Calculated properties

HSE06, of the electrons alone, at long wavelengths gives ZnSiN<sub>2</sub> [Pmc2<sub>1</sub>, #26] an optical index n of 2.150 and an optical anisotropy Δn of 0.045. Experiment gives ZnSiN2 (Pna21) a refractive index of 2.205 (film, at 676.4 nm, along c, TE max guided mode, assumed to be n_z).
r2SCAN, of the electrons alone, at long wavelengths gives Cd<sub>14</sub>SnSe<sub>16</sub> [Cm, #8] an optical index n of 2.598 and an optical anisotropy Δn of 0.007.